AsNbNi [#62], (001) facet, 10.8 Å thick film | BLYP | D(E) averaged from about 0.2 eV below to about 0.2 eV above E_F: 0.585 states/eV per atom
Ga2Al2N3As [P1], S substituting for As (next to 1 Al and 3 Ga), 1 in 4 | r2SCAN meta-GGA | D(E) averaged from about 0.4 eV below to about 0.4 eV above E_F: 0.080 states/eV per atom